DFT results

| compound | space group | system | measured | method | remark | result |
|---|---|---|---|---|---|---|
| orthorhombic LaYAl2O6 | Pmma | Pmma-ordered, unlike-pair fraction 33% | - | DFT-LDA | doubtful: it includes the strain energy of another functional's geometry | relative energy vs. Imm2 ordering 0.606 meV per atom |
| orthorhombic HfZrCdC | Amm2 | under +2.25% shear between [100] and [010] | - | vdW-DF-cx | - | electronic DOS in a window of about ±0.2 eV centered on the Fermi energy 0.372 states/eV per atom |
| rhombohedral FeTeBr | R3m | - | - | r2SCAN+rVV10 | not the ground state; doubtful: it relaxed to a cell whose proportions differ from the given one's by over 8% | cell volume per atom 26 A^3/atom |
| orthorhombic ScSiNO2 | Imma | - | - | SevenNet-l3i5 (machine-learned potential) | - | cell volume per atom 9 A^3/atom |
| Sc5Co | C2/m | - | - | PET-OMat-S (machine-learned potential) | - | E_form -0.1 eV/atom |
| triclinic Ni2BC | P-1 | - | - | DFT (PBEsol) | - | electronic DOS in a window of about ±0.4 eV centered on the Fermi energy 0.442 states/eV per atom; relative energy vs. Amm2 ordering 1.001 meV per atom |
| orthorhombic PbZn3SSe3 | Pmm2 | +1.5% uniaxial strain parallel to [010] | - | HSE06 hybrid DFT | - | cell volume per atom 26 A^3/atom |
| orthorhombic Mo4Au | Fmmm | - | - | DFT (PBEsol) | - | cell volume per atom 16 A^3/atom |
| hexagonal MoPt7 | P-6m2 | - | - | optB86b-vdW | - | electronic DOS in a window of about ±0.2 eV centered on the Fermi energy 1.318 states/eV per atom |
| tetragonal Cu4Se | P-421c | - | - | DFT (PBEsol) | - | cell volume per atom 14 A^3/atom |
| cubic LiTbNiSn | F-43m | - | - | DFT (PBEsol) | - | mass per unit volume 8.401 g/cc; average nearest-neighbor distance ⟨d_NN⟩ 2.804 Å; unit-cell parameter a 6.474 Å; ⟨d_NN⟩ (Tb site, 8-fold coordination) 2.804 Å |
| hexagonal V2CO | P63/mmc | under +3.6% shear between [0001] and [1-100] | - | PBEsol+DMFT | - | largest long-lived d-shell local moment in the paramagnetic state 0.200 μ_B; largest equal-time local magnetic moment of any d shell 1.766 μ_B; quasiparticle mass enhancement 1/Z 1.335 |
| Ba2SrSn2O7 | I4/mmm | at 10 GPa | - | r2SCAN meta-GGA | - | relative volume variation -6.385 % |
| monoclinic BiSeI | P21/m | - | - | MVS | - | median optical excitation energy 4.669 eV |
| monoclinic Hf5Fe | C2/m | +1.5% uniaxial strain parallel to [001] | - | r2SCAN meta-GGA | - | unit-cell parameter a 10.66 Å; unit-cell parameter b 3.206 Å; length of lattice vector c 7.498 Å; mass per unit volume 13.12 g/cc; average nearest-neighbor distance ⟨d_NN⟩ 2.761 Å; d_min(Fe–first shell) 2.550 Å |
| CdHgSe2 | P3m1 | - | - | SevenNet-0 (machine-learned potential) | - | cell volume per atom 30 A^3/atom |
| trigonal TiNi2Si6 | P-3m1 | - | - | DFT (PBEsol) | - | E_form -0.4 eV/atom |
| trigonal ordered Ga0.5Al0.5As | P3m1 | - | - | r2SCAN0+SOC | - | theoretical E_gap 2.4 eV |
| tetragonal FeRu5Si4 | P4/mmm | - | - | mBEEF | not the ground state | net spin moment 0.4 μB/atom |
| NbCr3Al2C2 | P3m1 | -3% biaxial strain in the (0001) plane | - | r2SCAN meta-GGA | - | out-of-plane strain normal to (0001) 2.015 % |
| monoclinic Se2F | C2/m | - | - | SevenNet-l3i5+D3(BJ) (machine-learned potential) | - | E_form -0.6 eV/atom |
| tetragonal MoRu4Ge3 | I4/mmm | - | - | PET-OMat-S (machine-learned potential) | without LO-TO splitting | top zone-centre optical mode 250 cm^-1 |
| FeSi | P21/c | +1.6% uniaxial strain along [100], other dimensions held | unstrained FeSi (phase not stated): saturation moment per atom 0.1 μB (5 K, disordered alloy, per Fe atom, magnetisation measurements) | r2SCAN meta-GGA | - | net spin moment 0.5 μB/atom |
| cubic ordered Sr0.5Ca0.5Y2O4 | F-43m | - | - | MACE-MPA-0 (machine-learned potential) | - | Voigt–Reuss–Hill shear modulus 42.86 GPa; Hill Young's modulus E_H 113.5 GPa; elastic tensor component C11 145.5 GPa; elastic tensor component C12 88.36 GPa; elastic tensor component C44 56.27 GPa; Poisson's ratio from the Hill-averaged bulk and shear moduli 0.324 |
| tetragonal Rb2CuAuI6 | I4/mmm | - | - | HSE06 hybrid DFT | doubtful: two programs disagree under PBEsol | theoretical E_gap 1.5 eV |
| monoclinic ordered Ba0.2Ca0.8Te0.6Se0.4 | Cm | biaxial ε_∥ = +2.4%, (010) plane | - | DFT (PBEsol) | - | theoretical E_gap 1.3 eV |
| trigonal SrAs2O6 | P-31m | under 7.5 GPa | - | r2SCAN meta-GGA | - | CBM effective mass 0.48 mₑ |
| tetragonal ordered Cd0.25Hg0.25Zn0.5S | I-42m | - | - | PET-MAD-S 1.6 (machine-learned potential) | without LO-TO splitting | top zone-centre optical mode 308 cm^-1 |
| monoclinic Na6CdSn2 | C2/m | - | - | LAK | - | electronic DOS in a window of about ±0.2 eV centered on the Fermi energy 0.079 states/eV per atom |
| monoclinic CrV2NbN4 | C2/m | - | - | PBEsol+SOC | - | net spin moment 0.3 μB/atom |
| monoclinic CuZnS2O8 | C2/m | biaxially strained by +2.25% in the (001) plane, cell otherwise fixed | - | HSE06 hybrid DFT | - | maximum local spin moment 0.817 μ_B; E_strain 6.737 meV per atom; average in-plane stress (tensile positive) 3.984 GPa |
| orthorhombic MnPtNi4 | Cmmm | - | - | r2SCAN meta-GGA | - | cell volume per atom 12 A^3/atom |